Calculations on Ni₁₄CuSn (Amm2) with DFT-r2SCAN yield a ρλ along the worst axis of 10.9 ×10⁻¹⁶ Ω m² and a current spin polarization of 55 %.

Calculations on VIr₃Al₂ (P4/mmm) with DFT-r2SCAN yield an unsigned quadrupole coupling constant (QCC) of Al of 0.919 MHz and a highest Al NQR frequency of 0.276 MHz.